Sr$_{2}$IrZn in R3m, rhombohedral, neutral iridium vacancy, periodic cell with 28 atoms by r2SCAN => average outward displacement of the defect's nearest neighbors 0.043 Å, maximum host-atom displacement 0.124 Å
(110)-oriented Lu$_{2}$Ge$_{2}$O$_{7}$ surface in C2/m, monoclinic, film 5.4 angstroms in thickness by PBEsol => ionisation energy 6.79 eV
(100)-oriented CaIrPtSi$_{2}$ surface in P4/nmm, tetragonal, film 6.1 angstroms in thickness by optB86b-vdW => density of states within about 0.2 eV of the Fermi energy 0.557 states/eV per atom
C54 TiSi$_{2}$ in Fddd, orthorhombic, gadolinium on the titanium site, 1-in-12 replacement by r2SCAN => energy of substitution 2.63 eV